Computed values

Rb2KInBr4 in P2/m, +2% uniaxial strain along [001]
functional: sX-LDA
theoretical smallest direct gap: 3.530 eV

Co3PdN in Pm-3m
functional: M06-SX
theoretical band gap E_g: 0.00 eV

Co2IrSi3 in P4/mmm, no. 123
functional: MACE-MPA-0 (machine-learned potential)
remark: without LO-TO splitting
top zone-centre optical mode: 390 cm⁻¹

ScInN2 in Pmmn
functional: GGA-PBEsol
lowest zone-center optical phonon frequency (negative if imaginary): 113.1 cm⁻¹
average ε_∞: 9.271
lattice thermal conductivity (κ_xx + κ_yy + κ_zz)/3 at 300 K: 11.39 W/(m·K)
average κ_L at 300 K (isotopically pure): 11.40 W/(m·K)
mean long-wavelength refractive index: 3.045

Ti2Al5 in C2/m
functional: EAM (force field)
remark: doubtful: it relaxed to a cell whose proportions differ from the given one's by over 8%
mean atomic volume: 17.2 Å3/atom

RbCsSc2Se4 in P-6m2, no. 187
functional: GGA-PBEsol
lowest zone-center optical phonon frequency (negative if imaginary): 41.88 cm⁻¹
average ε_∞: 6.820
mean long-wavelength refractive index: 2.611
birefringence Δn (n_e − n_o): -0.374

TaPtZn2 in P4mm, no. 99
functional: HSE
electronic DOS in a window of about ±0.2 eV centered on the Fermi energy: 0.232 states/eV per atom
mean magnitude of the group velocity on the Fermi surface: 7.255 10⁵ m/s

WSeTe in Pm, no. 6
functional: optB88-vdW
formation energy per atom: -0.28 eV atom⁻¹

Cs2InScS4 in P-3m1, no. 164
functional: DFT-LDA
bulk modulus B: 55 GPa

MnInGaTe4 in I-4, no. 82
functional: HSE
remark: not the ground state
maximum atom-resolved spin moment: 4.500 μ_B
harmonic mean of the directional hole effective masses: 0.267 m_0

CdZrZnSn in Pmmm, no. 47
functional: HSE
electronic DOS in a window of about ±0.2 eV centered on the Fermi energy: 0.260 states/eV per atom
mean magnitude of the group velocity on the Fermi surface: 8.098 10⁵ m/s

KLiO in P4/nmm, no. 129
functional: TPSS
effective mass of electrons: 0.50 m_0

KMnTe2 in I-4m2, no. 119
functional: r²SCAN
remark: doubtful: it relaxed to a cell whose proportions differ from the given one's by over 8%
lowest zone-center optical phonon frequency (negative if imaginary): 51.74 cm⁻¹

AgGa5S4Se4 in P-42m, no. 111
functional: r²SCAN
mean atomic volume: 23.5 Å3/atom

Y2ScSi6 in P6/mmm, no. 191
functional: GGA-PBEsol
mean atomic volume: 18.0 Å3/atom

Y3ZnAl2 in P4/mmm, on the lattice of Sc3ZnAl2
functional: r²SCAN
average nearest-neighbor distance ⟨d_NN⟩: 2.901 Å
average of the 14 shortest interatomic distances from the Y site: 3.104 Å